Simulation summary

At the LDA level, Li2PdSb in F-43m, #216 shows a C44 of 62.57 GPa and a ν_VRH of 0.322.
At the GGA-PBEsol level, NaNCO in R3m, #160 shows a C44 of 0.22 GPa.
According to SevenNet-l3i5 (machine-learned potential), Zr2NbCN2 in I4mm has a C44 of 96.86 GPa, a ν_VRH of 0.292, an isotropic aggregate V_P of 7.639 km s⁻¹, a polycrystalline transverse sound velocity of 4.138 km s⁻¹ and a Debye temperature Θ_D from the average sound velocity of 598.2 K.
At the GGA-PBEsol level, Ca2Bi in I4/mmm, #139 shows a C44 of 20.10 GPa, a ν_VRH of 0.214, an isotropic aggregate V_P of 3.624 km s⁻¹, a polycrystalline transverse sound velocity of 2.186 km s⁻¹ and a Debye temperature Θ_D from the average sound velocity of 226.4 K.